Simulation summary

Crystal & Symmetry & Theory & Remark & Formation energy [eV/atom] & measured \\
\hline
TiHf$_{2}$SiO$_{8}$ & I-4m2, tetragonal & DFT (PBE) & doubtful: it includes the strain energy of another functional's geometry & -3.20 & - \\
NaTlSe2 & I-4m2 & DFT (PBEsol) & - & -0.26 & - \\
TlGaSTe & Fmmm & DFT (r2SCAN) & - & -0.04 & - \\
vanadium cobalt palladium silicide VCo$_{2}$PdSi$_{2}$ & P2$_{1}$/m, monoclinic & SevenNet-l3i5 (machine-learned potential) & - & -0.57 & - \\
magnesium cadmium zinc oxide MgCdZn$_{4}$O$_{6}$ & Cm, monoclinic & DFT (PBEsol) & - & -1.67 & - \\
beta′-MoO$_{3}$ & - & DFT (r2SCAN) & doubtful: it includes the strain energy of another functional's geometry & -2.06 & MoO3 (Pnma): formation enthalpy = -755.3 kJ/mol (298 K) \\
BiSb$_{3}$S$_{2}$Te$_{4}$ & Cm, monoclinic & PBE+D3(BJ) & - & -0.21 & - \\
Ti-Mo-Co compound TiMoCo$_{4}$ & F-43m, cubic & DFT (PBE) & - & -0.11 & - \\
AlGa$_{4}$P$_{2}$Sb$_{3}$ & R3m, rhombohedral & PET-OMat-S (machine-learned potential) & - & -0.18 & - \\
titanium tantalum germanide TiTaGe$_{2}$ & P4/mmm, tetragonal & DFT (PBE) & - & -0.16 & - \\
tin strontium ruthenium oxide SnSrRu$_{2}$O$_{6}$ & Imm2, orthorhombic & SevenNet-0 (machine-learned potential) & - & -1.42 & - \\
Pb$_{7}$S$_{2}$Se$_{5}$ & C2/m, monoclinic & DFT (PBEsol) & - & -0.53 & - \\
barium silver oxide BaAg$_{2}$O$_{2}$ & P-3m1, trigonal & SevenNet-l3i5 (machine-learned potential) & - & -0.93 & - \\
cesium silver oxide CsAg$_{3}$O$_{2}$ & P-3m1, trigonal & revPBE & - & -0.45 & - \\
tantalum lead sulfide TaPbS$_{2}$ & P6$_{3}$/mmc, hexagonal & RPBE & doubtful: it includes the strain energy of another functional's geometry & -0.80 & - \\
rubidium cobalt selenide Rb$_{2}$CoSe$_{2}$ & Ibam, orthorhombic & MACE-MPA-0 (machine-learned potential) & not the ground state & -0.72 & - \\